Bi substituting for Te in K2Li2SeTe (space group P4mm) (1 in 4) was studied in r2SCAN+D3(BJ), where its net spin moment of the cell equals 1 μB and its largest spin moment on one atom equals 0.364 μB.
A neutral In interstitial in Rb2ScInBr6 (space group R-3) (30-atom cell) was studied in r2SCAN, where its net spin moment of the cell equals 1 μB and its largest spin moment on one atom equals 0.188 μB.
Within PBEsol, a substitutional niobium impurity at the vanadium site in UV2O6 (space group P-31m, trigonal) (Nb doping level: 25%) is found to have a net spin moment of the cell of 8 μB and a largest spin moment on one atom of 1.389 μB.
Si substituting for P in SnP2O6F2 (space group P-3) (1 in 6) was studied in r2SCAN+D3(BJ), where its net spin moment of the cell equals 1 μB and its largest spin moment on one atom equals 0.266 μB.
A substitutional niobium impurity at the zinc site (site 2 of 2) in 4H-zinc sulfide (space group P63mc, hexagonal) (1 in every 16 substituted) was studied in PBEsol, where its net spin moment of the cell equals 2.938 μB and its largest spin moment on one atom equals 1.486 μB.
The neutral iodine vacancy in K2TeI4 (space group I4/mmm, tetragonal) (28 atoms/cell) was studied in PBEsol, where its net spin moment of the cell equals 1 μB and its largest spin moment on one atom equals 0.345 μB.
A substitutional yttrium impurity at the hafnium site in ferroelectric orthorhombic hafnium oxide (Y doping level: 6.25%) was studied in r2SCAN, where its net spin moment of the cell equals 0.998 μB and its largest spin moment on one atom equals 0.092 μB.
A substitutional selenium impurity at the iodine site (next to 2 I) in SbI3Cl8 (space group P-1, triclinic) (Se doping level: 16.7%) was studied in rev-vdW-DF2, where its net spin moment of the cell equals 0.999 μB and its largest spin moment on one atom equals 0.171 μB.
Substitutional lead in beta-cobalt (1 in every 27 substituted) was studied in PBEsol (remark: doubtful), where its net spin moment of the cell equals 40.56 μB.
Within r2SCAN+rVV10, Gd substituting for Bi in GeBi2Te4 (space group R-3m) (1 in 8) is found to have a net spin moment of the cell of 7 μB and a largest spin moment on one atom of 6.795 μB.
Within BEEF-vdW, a substitutional gold impurity at the platinum site in RhPt2ZnO6 (space group Cmmm, orthorhombic) (1 in every 6 substituted) (remark: doubtful: the k-mesh, or the interpolation on it, may be too coarse) is found to have a net spin moment of the cell of 0.248 μB and a largest spin moment on one atom of 0.091 μB.
Bi substituting for Si in MgSiO3 post-perovskite (space group Cmcm) (8.33% Bi) was studied in PBEsol, where its net spin moment of the cell equals 1 μB and its largest spin moment on one atom equals 0.168 μB.
Within SOGGA, O substituting for N in Rb2TeN2 (space group C2/c) (1 in 12) is found to have a net spin moment of the cell of 0.999 μB and a largest spin moment on one atom of 0.418 μB.
Within PBEsol, Na substituting for Sr (site 2 of 2) in Sr4RuGaO8 (space group Cmmm) (12.5% Na) (remark: not the ground state) is found to have a net spin moment of the cell of 5 μB and a largest spin moment on one atom of 1.305 μB.
W substituting for Cd in zinc-blende CdS (space group F-43m) (1 in 16) was studied in mTASK (remark: doubtful), where its net spin moment of the cell equals 0.003 μB and its largest spin moment on one atom equals 0.009 μB.
A substitutional rhenium impurity at the bismuth site in MgBi2O6 (space group P42/mnm, tetragonal) (1 in every 8 substituted) was studied in HSE06 (remark: doubtful), where its net spin moment of the cell equals 0.250 μB and its largest spin moment on one atom equals 0.103 μB.
A substitutional hydrogen impurity at the oxygen site in tetragonal lanthanum vanadate (space group I41/amd, tetragonal) (H doping level: 3.12%) was studied in TASK, where its net spin moment of the cell equals 1 μB and its largest spin moment on one atom equals 1.013 μB.
Within HLE17, a substitutional nitrogen impurity at the oxygen site (site 3 of 4) in SrZrGe2O7 (space group C2, monoclinic) (1 in every 21 substituted) is found to have a net spin moment of the cell of 1 μB and a largest spin moment on one atom of 0.671 μB.
Within r2SCAN+rVV10, a substitutional hafnium impurity at the magnesium site in wurtzite magnesium selenide (1 in every 24 substituted) is found to have a net spin moment of the cell of 2 μB and a largest spin moment on one atom of 1.009 μB.
Within r2SCAN, the neutral arsenic vacancy (site 2 of 2) in In3AlP3As (space group Cm, monoclinic) (32 atoms/cell) (remark: doubtful: the moment doesn't fit the electron count, so bands are partly filled on this k-mesh) is found to have a net spin moment of the cell of 0.889 μB and a largest spin moment on one atom of 0.105 μB.
A substitutional indium impurity at the mercury site in Li2HgBr4 (space group P-42m, tetragonal) (1 in every 4 substituted) was studied in r2SCAN, where its net spin moment of the cell equals 1 μB and its largest spin moment on one atom equals 0.311 μB.
Sn substituting for Al (15-fold site) in Fe3Al2Si3 (space group P-1) (1 in 8) was studied in GAM, where its net spin moment of the cell equals 1.007 μB and its largest spin moment on one atom equals 0.408 μB.
The neutral arsenic vacancy in LiBeAs (space group P63mc, hexagonal) (72 atoms/cell) was studied in SCAN, where its net spin moment of the cell equals 1 μB and its largest spin moment on one atom equals 0.193 μB.
A substitutional gallium impurity at the cadmium site in K2CdAsH (space group P21/m, monoclinic) (1 in every 8 substituted) was studied in r2SCAN (remark: doubtful), where its net spin moment of the cell equals 0.169 μB and its largest spin moment on one atom equals 0.007 μB.
A substitutional fluorine impurity at the oxygen site (site 5 of 8) in SrUSe2O8 (space group P-1, triclinic) (1 in every 16 substituted) was studied in r2SCAN, where its net spin moment of the cell equals 0.999 μB and its largest spin moment on one atom equals 0.397 μB.
A substitutional gold impurity at the vanadium site in calcium orthovanadate (Ca3V2O8) (space group C2/m, monoclinic) (1 in every 8 substituted) was studied in optPBE-vdW, where its net spin moment of the cell equals 2.003 μB and its largest spin moment on one atom equals 0.433 μB.
Within MGGAC, a substitutional iridium impurity at the magnesium site in Mg2PN3 (space group Cmc21, orthorhombic) (1 in every 12 substituted) is found to have a net spin moment of the cell of 1.002 μB and a largest spin moment on one atom of 0.678 μB.
The neutral chlorine vacancy in FrKCl2 (space group R-3m, rhombohedral) (28 atoms/cell) was studied in LDA (remark: doubtful), where its net spin moment of the cell equals 0.003 μB and its largest spin moment on one atom equals 0.000 μB.
Within PBEsol, a substitutional cerium impurity at the strontium site (6-fold site) in strontium orthovanadate (Sr3V2O8) (space group R-3m, rhombohedral) (1 in every 6 substituted) is found to have a net spin moment of the cell of 2 μB and a largest spin moment on one atom of 1.028 μB.
Al substituting for Si in Cs2CoSiO4 (space group Cmc21) (1 in 4) was studied in HSE06, where its net spin moment of the cell equals 13 μB and its largest spin moment on one atom equals 2.995 μB.
A substitutional lead impurity at the aluminum site (site 3 of 3) in Ga4Al3P4As3 (space group R3m, rhombohedral) (1 in every 9 substituted) was studied in LDA (remark: doubtful), where its net spin moment of the cell equals 0.000 μB and its largest spin moment on one atom equals 0.000 μB.
Mn substituting for Ti in tetragonal SrTiO3 (space group I4/mcm) (1 in 8) was studied in PBEsol, where its net spin moment of the cell equals 3 μB and its largest spin moment on one atom equals 2.416 μB.